DFT results

[r²SCAN] Pt4BaSi4 (I4/m), (100) face, 16.9 Å film: density of states within about 0.2 eV of the Fermi level = 0.291 states/eV per atom
[HSE06] TiMgF6 (R-3), Au_Mg, 1 in 4: calculated gap between filled and empty levels = 1.707 eV, net spin moment of the cell = 1 μB, largest spin moment on one atom = 0.760 μB
[HSE06] Sn3O4 (P2_1/c), Ga_Sn (3-fold site), 1 in 12 (remark: doubtful: differences from other cells or methods may come from unequal k-meshes, smearings or other settings): largest spin moment on one atom = 0.087 μB
[r²SCAN+SOC] WTa2 (Cmcm), (110) face, 9.4 Å film: density of states within about 0.2 eV of the Fermi level = 0.920 states/eV per atom
[r²SCAN+rVV10] Co2TeO3Cl2 (P21/m), sheet, 1 layer: ionization potential = 6.8 eV
[r²SCAN] Zn3Zr2 (Fdd2), (100) face, 6.9 Å film: density of states within about 0.2 eV of the Fermi level = 1.018 states/eV per atom
[r²SCAN] CoTe (P4/nmm), Au_Co, 1 in 16: density of states within about 0.4 eV of the Fermi level = 0.839 states/eV per atom
[rMS-RPBEl] YSi2 (P6/mmm), Ag_Y, 1 in 8: density of states within about 0.4 eV of the Fermi level = 0.467 states/eV per atom
[r²SCAN] Ca3InGa (Cmcm), (001) surface, 10.5 Å film: density of states within about 0.2 eV of the Fermi level = 0.599 states/eV per atom
[PBEsol] Al3Mo2V2 (R-3m), Mo_Al⁰ (14-fold site), 28-atom cell, from the pure elements: formation energy = 0.4 eV
[HSE06] Ag2GeS2Te (Imm2), (010) face, 11.9 Å film: surface energy = 0.2 J/m2
[optB88-vdW] VHf6C7 (C2/m): density of states within about 0.4 eV of the Fermi level = 0.230 states/eV per atom
[r²SCAN] Sc10Ge3As3 (P-62m), neutral Ge-on-As antisite, 32-atom cell, from the pure elements: formation energy = 0.8 eV
[PET-OMat-S (machine-learned potential)] WCr3Al2C2 (P3m1): lowest optical phonon at the zone centre (negative if imaginary) = 75.79 cm⁻¹
[DD-r²SCANH] Cd2OS (Pnma), v_Cd⁰ (4-fold site), 32-atom cell (remark: doubtful): calculated widest gap near the Fermi level = 0.632 eV, net spin moment of the cell = 0.000 μB
[PBEsol] Cr3Si-type AlNb3, Fe_Nb, 1 in 24: substitution energy = 0.2 eV